When thermal ALD of NiAl on Al-terminated NiAl(100) from Ni(iPr-dad)2, then AlCl3, then H2 (doses: 10 Pa for 2 s then 100 Pa for 10 s then 100 Pa for 10 s, with 5 s purges, iPr-dad: 1,4-diisopropyl-1,4-diazabutadiene) is calculated with a mean-field microkinetic model on RPBE//rev-vdW-DF2 (worse than guessing on published processes) (remark: this model missed its lab check; the model has no sink for the precursor's carbon, so any that stays limits growth; no growth of NiAl; that may be false, as this functional puts deposition too far uphill), the net Al atom uptake per ALD cycle at 100 °C is 0.00 atoms/nm², the net Ni atom uptake per ALD cycle at 100 °C is 0.00 atoms/nm², the net Al atom uptake per ALD cycle at 200 °C is 0.00 atoms/nm², the net Ni atom uptake per ALD cycle at 200 °C is 0.00 atoms/nm², the net Al atom uptake per ALD cycle at 400 °C is 0.00 atoms/nm² and the net Ni atom uptake per ALD cycle at 400 °C is 0.00 atoms/nm².

When thermal ALD of CuAl2 on Al/Cu-terminated θ-CuAl2(101) from Cu(hfac)(vtms), then Al(CH3CH(CH2)CH3)3 (doses: 10 Pa for 2 s then 100 Pa for 10 s, with 5 s purges, hfac: hexafluoroacetylacetonate, vtms: vinyltrimethylsilane, SiC5H12) is calculated with a mean-field microkinetic model on RPBE//rev-vdW-DF2 (worse than guessing on published processes) (remark: this model missed its lab check; the precursor already loosens a ligand as it lands; the model has no sink for the precursor's carbon, so any that stays limits growth; saturation is unsure, as dense layers rebuild the surface; no growth of CuAl2, with solid Al2O3 favoured; that may be false, as this functional puts deposition too far uphill), the net Al atom uptake per ALD cycle at 100 °C is 0.00 atoms/nm² and the net Cu atom uptake per ALD cycle at 100 °C is 0.00 atoms/nm².

When thermal ALD of Ni2Al3 on Al-terminated Ni2Al3(10-11) from Ni(dmap)2, then AlH(CH3)2 (doses: 10 Pa for 2 s then 100 Pa for 10 s, with 5 s purges, dmap: 1-dimethylamino-2-propoxide) is calculated with a mean-field microkinetic model on optB88-vdW//rev-vdW-DF2 (worse than guessing on published processes) (remark: this model missed its lab check; growth from the precursor alone may be false; the precursor already loosens a ligand as it lands; the model has no sink for the precursor's carbon, so any that stays limits growth; saturation is unsure, as dense layers rebuild the surface; the cycles deposit an excess of the co-reactant's metal, off the film's composition, with solid C favoured; the co-reactant alone keeps depositing its own metal), the net Al atom uptake per ALD cycle at 300 °C is 26000 atoms/nm² and the net Ni atom uptake per ALD cycle at 300 °C is 2.4 atoms/nm².

We ran a mean-field microkinetic model on optB88-vdW//rev-vdW-DF2 (worse than guessing on published processes) on thermal ALD of CuAl on Al/Cu-terminated η2-CuAl(001) (axes b < c < a) from Cu(hfac)(vtms), then AlH3(N(CH3)3) (doses: 10 Pa for 2 s then 100 Pa for 10 s, with 5 s purges, hfac: hexafluoroacetylacetonate, vtms: vinyltrimethylsilane, SiC5H12) (remark: this model missed its lab check; the precursor already loosens a ligand as it lands; the model has no sink for the precursor's carbon, so any that stays limits growth; some by-products' volatility is assumed; saturation is unsure, as dense layers rebuild the surface; the cycles deposit an excess of the co-reactant's metal, with solid Al2O3 favoured; the co-reactant alone keeps depositing its own metal; not yet steady) and found that its net Al atom uptake per ALD cycle at 200 °C is 40000 atoms/nm² and its net Cu atom uptake per ALD cycle at 200 °C is 0.086 atoms/nm².